First-principles data

## Zr4Ni4LiAg (P4/m)
SevenNet-l3i5 (machine-learned potential) results
formation energy: -0.4 eV per atom

## tetragonal Ag<sub>2</sub>BInSe<sub>4</sub> (I-4), Ti<sub>In</sub> defect, 1 of 4 replaced
PET-OMat-S (machine-learned potential) results
ΔE<sub>sub</sub>: -0.6 eV

## orthorhombic AsBaNa<sub>3</sub>Sb<sub>2</sub>Sr<sub>2</sub> (Amm2)
WC results
hole effective mass (harmonic mean over directions): 0.227 m0

## orthorhombic BaH<sub>4</sub>O<sub>4</sub>P<sub>2</sub> (Ccce), V<sub>O</sub><sup>0</sup> defect, 44-atom cell, chemical potentials of the pure elements
PBEsol results
remark: doubtful: it includes the strain energy of another functional's geometry
E<sub>form</sub>: 4.3 eV